{"formula": "As4S3Se3", "sg": "Cm", "case": "sheet, 2 layers", "xc": "HSE06@PBE", "remark": "doubtful", "electron affinity [eV]": 4.19}
{"formula": "Ge2As2Te5", "sg": "P-3m1", "case": "neutral Te vacancy (next to 3 As), 36-atom cell", "xc": "rVV10", "remark": "doubtful: the moment doesn't fit the electron count, so bands are partly filled on this k-mesh", "net spin moment of the cell [μB]": 1.554, "largest spin moment on one atom [μB]": 0.156}